{"compound": "ZrCoGe (001)", "space_group": "Pnma", "system": "10.7 Å film", "method": "HSE06 hybrid DFT", "calculated E_g [eV]": 0.00}
{"compound": "Ta7Ir6 (10-11)", "space_group": "R-3m", "system": "4.5 Å film", "method": "r²SCAN+SOC", "remark": "doubtful: it includes the strain energy of another functional's geometry", "surface energy [J/m2]": 2.99}
{"compound": "scheelite-type SrMoO4", "space_group": "I41/a", "system": "Ti_Sr center, 1 in 8", "method": "BEEF-vdW", "calculated widest band gap in the vicinity of the Fermi level [eV]": 3.091, "calculated gap between the highest occupied and lowest unoccupied levels [eV]": 0.404}
{"compound": "Pt4PdZn5 (110)", "space_group": "P4/mmm", "system": "4.0 Å film", "method": "r2SCAN meta-GGA", "surface energy [J/m2]": 1.72}